Calculated properties

| compound | system | method | remark | band position with Morse anharmonic correction [cm⁻¹] |
|---|---|---|---|---|
| aminated monoclinic HfO₂(001) with 3.8 bridging NH₂ and 3.8 bridging OH per nm² | band of the O-H stretch of hydrogen-bonded OH bonded to two Hf (the higher in wavenumber of 2 such; one mode per cell) at the reacting site after the step N-H* + HfCl4 → N-HfCl3* + HCl, supercell cross-section 1.1 nm² | r2SCAN+rVV10 | such values missed their lab check in r2SCAN+rVV10; the product may have lower forms; rough for a hydrogen-bonded group | 2596 |
| hydroxylated (101) face of α-cristobalite SiO₂ with 4.9 OH nm⁻² present as single silanols | band of the O-H stretch of hydrogen-bonded OH bonded to Si (one mode per cell) at the reacting site before the step Hf-O-H* + Ti(OMe)4 → Hf-O-Ti(OMe)3* + MeOH (earlier: HfCl4 binds at O-H and loses Cl as HCl, then H2O replaces the grafted group's Cl with OH, releasing HCl (three times)), supercell cross-section 1.6 nm² | r2SCAN+rVV10 | such values missed their lab check in r2SCAN+rVV10; rough for a hydrogen-bonded group | 3090 |